Computed values

| formula | system | method | remark | stable charge state with the Fermi level at the valence band maximum of bixbyite In2O3 [e] | ground-state defect charge q for εF at the conduction-band minimum of In2O3 (bixbyite) [e] |
|---|---|---|---|---|---|
| V_O + N near the interface of a-Al2O3 on bixbyite In2O3(001) | 1.2 Å into the amorphous Al2O3 from interface 1 | HISS | one site in one model; shallow levels aren't counted | 3 | -1 |